three-step thermal ALD of Mo on the Mo(110) surface with sequential MoO$_2$I$_2$, HI and H$_2$ exposures (doses: 10 Pa for 2 s then 100 Pa for 10 s then 100 Pa for 10 s, with 5 s purges) was studied in a mean-field microkinetic model on rev-vdW-DF2 (worse than guessing on published processes) (remark: this model missed its lab check; saturation is unsure, as dense layers rebuild the surface; no growth of Mo; that may be false, as this functional puts deposition too far uphill; not yet steady), where its net Mo growth per cycle at 200 °C equals 0.00 atoms/nm². Within RPBE-D3//r²SCAN+rVV10, H$_2$O on Si(110) terminated by one H atom per surface Si atom (coverage 0.80 per nm², intact) (remark: not checked against measurements) is found to have a binding energy to the surface (negative if bound) of -0.12 eV. Within r²SCAN + Boltzmann transport with a constant mean free path, Li$_4$Sb$_4$Sr$_3$ in #71 (r2SCAN structure, axes a < b < c) (remark: this method missed its lab check; without dispersion, so weakly bound layers or chains may lie too far apart; its Fermi surface is small, so slight doping could change this greatly; a component's sign depends on the scattering that is assumed; so anisotropic that a polycrystal's value can lie far from the mean) is found to have a low-field ordinary Hall constant at 295 K for a field applied along the a direction (positive if hole-like) of 77.0 ×10⁻¹⁰ m³/C, a weak-field ordinary Hall coefficient at 295 K with the magnetic field along the b axis of 216 ×10⁻¹⁰ m³/C, a weak-field ordinary Hall constant at 295 K for a c-axis field (positive if hole-like) of -22.8 ×10⁻¹⁰ m³/C and a direction-averaged initial slope dρ_H/dB of the ordinary Hall resistivity at 295 K (negative if electron-like) of 90.1 ×10⁻¹⁰ m³/C. Within r²SCAN+rVV10, a tetragonal KNbO$_3$(001) thin film (space group P4mm) with aluminum (001) top and bottom electrodes shorted together (16 cation planes thick, ending in NbO2 below and KO above, fcc Al strained to fit the film, abrupt single-domain model) (remark: not checked against measurements; an electrode reconstructed; carriers spilled into the film in r2SCAN+rVV10, so barriers and fields reflect a pinned band edge, not the interface) is found to have a top-electrode bias that makes the up and down polarization states degenerate, to first order of -0.05 V. A Ga atom (neighbours O at 1.87, 1.88 and 1.91 Å; H at 1.52 Å; nearest metal Ga at 3.01 Å; 1.52 Å from the defect) at interstitial H (charge -1; as H on metal; nearest metals Ga at 1.5 Å, Zn at 2.2 Å, Zn at 2.3 Å, Zn at 2.9 Å and Zn at 3.4 Å) in amorphous Ga-Zn oxide (Ga:Zn = 1:2) was studied in LAK ΔSCF on r²SCAN geometries (remark: not checked against measurements; a learned potential made the glass; usually not the lowest form at this charge; without the cell's charged background, about 0.2 eV higher per unit of positive charge), where its core-electron binding energy shift ΔCEBE of Ga 2p from the Ga mean in the defect-free film equals -0.14 eV. The reaction [C2H3O2]* + HfCp2Cl2 → Cl* + [C2H3O2]Hf(C5H5)2Cl* (HfCp2Cl2 = dichlorobis(cyclopentadienyl)hafnium) at a full inhibitor layer of acetic acid (bound by AcOH → C2H3O2* + ½ H2; 7.6 per nm²), less one molecule per cell, on clean (0001) surface of ruthenium (1.57 nm² cell) was studied in optB88-vdW//r²SCAN+rVV10 (remark: not checked against measurements; from a constrained structure, not a true saddle), where its E$_{TS}$ − E(separated reactants) equals 1.37 eV and its activation barrier relative to the adsorbed state equals 2.02 eV. rutile-type TiO$_2$ with 2 substitutional La on the Ti sublattice and 1 vacancy on the O sublattice per 8-formula-unit cell (lowest arrangement found, (101) film clamped to the lattice of MoO2, space group P1, the ideal rutile cell's axes, single domain at 0 K and fixed strain) was studied in PBEsol (remark: the same calculation in r2SCAN+rVV10 missed its lab check; the rutile cell is probably only metastable; the rutile cell is partly reconstructed; for one orientation of the dopants; undoped rutile TiO2 comes out much too soft), where its average static dielectric constant equals 24.2, its static dielectric constant perpendicular to the film equals 32.2, its total (electronic + ionic) dielectric constant along a equals 22.5, its static permittivity in the b direction equals 21.0 and its static dielectric constant along c equals 29.1. Mo(NH$_2$)I* dissociation to Mo(NH$_2$)* and I* on the Mo/N termination of β-Mo$_2$N(001) was studied in optB88-vdW//rev-vdW-DF2 (remark: this method puts whole depositions too far uphill; the program warned about an electronic state), where its reaction energy E$_{rxn}$, non-interacting separate adsorbates equals 0.24 eV. Within r²SCAN, an In atom (bonded to 4 O; to 5 O without the defect; 2.09 Å from the defect) at an O vacancy holding one H (charge +1; as H on metal; the missing O was bonded to 3 In and 1 Zn; nearest metals Zn at 2.0 Å, In at 2.1 Å, In at 2.2 Å, In at 2.7 Å and Zn at 2.8 Å) in amorphous In-Zn mixed oxide with a molar In-to-Zn ratio of 1:3 (remark: not checked against measurements; a learned potential made the glass; without the cell's charged background, about 0.2 eV higher per unit of positive charge; with the core hole its sign may differ) is found to have an In 1s binding energy shift without final-state effects, relative to the In average in the defect-free film of 0.46 eV and an In 1s binding energy shift in the initial-state approximation, relative to the same atom without the defect of 0.28 eV. gaseous S2F2⁻ (doublet, anion of: disulfur difluoride) was studied in ωB97X-D3(BJ), where its minimum S-F bond length equals 1.713 Å, its maximum S–F bond length equals 2.059 Å and its R_S–S equals 1.929 Å. Within HSE06, $\mathrm{N_{O}}$ in magnesium oxide (in its lowest form at each charge) (remark: not checked against measurements) is found to have an acceptor ionization energy (-/0) of 2.44 eV, a pressure coefficient of the (0/-1) transition level relative to the valence band maximum of 12 meV/GPa and a pressure coefficient of E$_C$ − ε(0/-1) of 53 meV/GPa. Within rev-vdW-DF2, a bilayer of α-In2Se3 (fourfold side up) on α-In2Se3 (fourfold side down) midway between AbBcA BaCcB and AbBcA CbAaC stacking (at +1% biaxial strain, sites lettered from the bottom, anions in capitals) (remark: not checked against measurements; sensitive to the choice of valence shells) is found to have an E − E(AbBcA BaCcB) of 25.52 meV per unit cell and a vertical separation between the closest atomic planes of neighboring layers of 3.032 Å. Within r²SCAN+rVV10, Ta(NMe2)5 adsorbed on bare InP(110) (coverage 0.68 per nm², intact) is found to have a deformation energy of the surface of 0.30 eV, an adsorbate contribution to the deformation energy of 1.80 eV, an interaction term of the adsorption energy, with adsorbate and surface in their deformed geometries of -3.50 eV and an E$_{ads}$,nl (nonlocal dispersion part of the adsorption energy) of -0.93 eV. Within RPBE//rev-vdW-DF2, the reaction Co(cyclo[C(CHCH3)CHCHCHCH])(EtCp)* → Co(EtCp)* + cyclo[C(CHCH3)CHCHCHCH]* on Si-terminated CoSi2(111) (remark: this method puts whole depositions too far uphill) is found to have a reaction energy E$_{rxn}$, non-interacting separate adsorbates of -0.83 eV. silicon in place of an tungsten atom in amorphous W$_2$C (mean over sites) was studied in RPBE on r²SCAN geometries (remark: not checked against measurements; a learned potential made the glass; only 2 sites gave a value; sites were chosen for an easy hop of the host's atom), where its binding energy with an adjacent tungsten vacancy, positive when binding is favorable equals -0.77 eV, its migration barrier into a neighboring W vacancy equals 0.59 eV and its vacancy-hop activation energy relative to W self-diffusion (migration barrier difference minus binding energy) equals 0.70 eV. Within LDA, tetragonal (P42/nmc) Hf$_{0.5}$Zr$_{0.5}$O$_2$:Y with Y at a cation-site fraction of 12.5% and compensating V_O at an O-site fraction of 3.12% (clamped to the polar phase's (001) plane at 0% biaxial strain, in its own lowest orientation, one quasi-random Hf14Zr14Y4O62 cell) (remark: not checked against measurements; the tetragonal cell is distorted, and is tetragonal only on average) is found to have an orientationally averaged ε$_∞$ of 5.18. loss of F⁺ from gas-phase AlF$_2$(NH$_2$)⁺ leaving neutral AlF(NH$_2$) was studied in ωB97M-V//ωB97X-D3(BJ) (remark: not checked against measurements), where its D(0 K) equals 14.05 eV. Within ωB97M-V//ωB97X-D3(BJ), the gas-phase dissociation NiHF⁻ → NiF + H⁻ (remark: not checked against measurements) is found to have a D(0 K) of 4.03 eV. Within ωB97M-V/C-PCM//B3LYP-D4, the attack of two HF molecules in water that cleaves the In–O bond of In(OH)$_2$(H$_2$O)-OIn(OH)$_2$(H$_2$O) (a molecular model of In$_2$O$_3$) (3 further explicit waters, etchant at 1 mol/L, its parts already together, an alternative to the lowest path found, a path on which the metal first binds the new group) (remark: this method missed its lab check; the metal has fewer neighbors than in many solids, so may react far more easily than its film; the metal may hold too few waters; ωB97M-V's barriers on metals are below measured ones; forms with a further bridge, which can be much lower, were left out) is found to have an activation free energy at 25 °C (largest rise from the reactants or any earlier minimum) of 53.2 kJ/mol. HBr on an otherwise clean Rh(111) surface (coverage 1.01 per nm², reacted: split into Br (on Rh) and H (on Rh), 1 Br-H bond opened) was studied in RPBE (remark: the same calculation in r2SCAN+rVV10 missed its lab check; other products may be lower), where its reactive adsorption energy relative to the gas-phase molecule (negative = exothermic) equals -1.57 eV. $\mathrm{O_{i}}$ in α-quartz silica in #154 (charge +1, spin 1/2, about C1 symmetry, nucleus: Si with 4 O at 1.58 to 1.77 Å, 2.65 Å from the atom with the most spin) was studied in HSE06, where its spin density integrated over the atom's Voronoi cell equals -0.003 electrons, its net s-electron spin within the atom's projector augmented-wave sphere equals -0.002 electrons, its local p-channel spin population (PAW-sphere projection) equals -0.004 electrons and its atomic d spin population ρ$_d$ (PAW sphere) equals -0.001 electrons. Within r²SCAN, the $\mathrm{V_{O}}$–$\mathrm{Cl_{O}}$ complex in alpha-alumina in #167 (in the lowest form on its migration path) (remark: a rival form or path lies close; a doubtful electronic state; not checked against measurements) is found to have a relaxation volume ΔV$_{rel}$ of the +1 charge state, Fermi energy at the valence band edge of 9.9 Å³ and a relaxation volume in charge state +1 with the Fermi level at the conduction band minimum of 17.8 Å³. Ga-substituted wurtzite Al$_{0.75}$Sc$_{0.25}$N (33.3% cation-site substitution) (stress-free, one quasi-random Al20Ga16Sc12N48 cell, uniform polarization reversal through the layered hexagonal structure) was studied in HSE06 on r²SCAN+rVV10 geometries, where its calculated electronic band gap (at the transition state) equals 3.27 eV. Within LAK + Landauer transport, the Σ19 (331)[1-10] symmetric tilt grain boundary in CsCl-type IrAl (remark: the same calculation in r2SCAN missed its lab check on pure metals' clean boundaries; may not be converged) is found to have a specific resistance (resistance × area) of 9.49 fΩ m², an electron reflection coefficient R (mean) of 72.8 % and an area-normalized Landauer conductance of 0.07671 ×10¹⁵ S/m².